First-principles data

r2SCAN with HSE06 band edges run on Ba2BiO4 (P1, No. 1), O vacancy (V_O), at (0.66, 0.68, 0.86) on Wyckoff site 1a, growth optimized to form this defect (remark: further charges may be stable) finished: formation energy (charge 0, Fermi level at VBM) = 0.91 eV, formation energy (charge -2, Fermi level at VBM) = 2.12 eV